Calculations on CuBe2BS4 (Pc) (temperature: 300, bands: hse06, carriers: holes, doping: 19) with r²SCAN's bands fitted to HSE06's (with spin-orbit coupling) yield an E_CBM − E_VBM of the bands used (HSE06+SOC) of 3.37 eV. Calculations on Bi2GeTe4 (R-3m) (temperature: 600, bands: hse06, carriers: holes, doping: 19) with r²SCAN's bands fitted to HSE06's (with spin-orbit coupling) yield an E_CBM − E_VBM of the bands used (HSE06+SOC) of 0.07 eV.